Calculated properties

1. cubic Nb6RhSb (space group #200): r2SCAN meta-GGA net magnetic moment 0.1 μB per atom
2. IrPdPt6 (space group P4/mmm): r2SCAN meta-GGA net magnetic moment 0.3 μB per atom
3. LiFeAs2O7 (space group C2): r²SCAN+U net magnetic moment 0.0 μB per atom
4. monoclinic LaPtO3 (space group #11): r2SCAN meta-GGA net magnetic moment 0.2 μB per atom
5. Cs2Bi2MnS5 (space group Pnma): r²SCAN+rVV10 net magnetic moment 0.0 μB per atom
6. BaCaCoO4 (space group P21/m): r²SCAN+U net magnetic moment 0.0 μB per atom
7. trigonal Ca2GdO3 (space group #164): r2SCAN meta-GGA net magnetic moment 0.0 μB per atom
8. Sc5Bi2As2 (space group Cmce): r2SCAN meta-GGA net magnetic moment 0.3 μB per atom
9. triclinic FeCo7Ni4 (space group #2): r2SCAN meta-GGA net magnetic moment 1.6 μB per atom
10. NaPbIn2Br6 (space group R3): r²SCAN+rVV10 net magnetic moment 0.0 μB per atom
11. orthorhombic CaMnPa2O8 (space group #65): r2SCAN meta-GGA net magnetic moment 0.0 μB per atom
12. orthorhombic CrMn3N (space group #31): r2SCAN meta-GGA net magnetic moment 0.1 μB per atom
13. monoclinic Nb2FeRuSb2 (space group #6): r2SCAN meta-GGA net magnetic moment 0.0 μB per atom
14. tetragonal CoRh2Pt9 (space group #123): r2SCAN meta-GGA net magnetic moment 0.0 μB per atom
15. tetragonal Zr2VGe2 (space group #127): r2SCAN meta-GGA net magnetic moment 0.0 μB per atom
16. TlMn3Se5 (space group C2/m): r2SCAN meta-GGA net magnetic moment 1.3 μB per atom
17. triclinic NaCeCu2Cl8 (space group #2): r²SCAN+U net magnetic moment 0.1 μB per atom
18. rhombohedral CoRh4 (space group #166): r2SCAN meta-GGA net magnetic moment 0.5 μB per atom
19. triclinic C14H14CuN4O6 (space group #2): r²SCAN+rVV10 net magnetic moment 0.0 μB per atom
20. triclinic BaCuZn2F8 (space group #2): r2SCAN meta-GGA net magnetic moment 0.1 μB per atom
21. double perovskite Sr2NiWO6 (space group #87): r²SCAN+U net magnetic moment 0.0 μB per atom
22. tetragonal Ir2FeGa (space group #139): r2SCAN meta-GGA net magnetic moment 1.2 μB per atom
23. orthorhombic ScMg3Ag (space group #62): r2SCAN meta-GGA net magnetic moment 0.1 μB per atom
24. tetragonal BiIn2Se4 (space group #87): r²SCAN+rVV10 net magnetic moment 0.0 μB per atom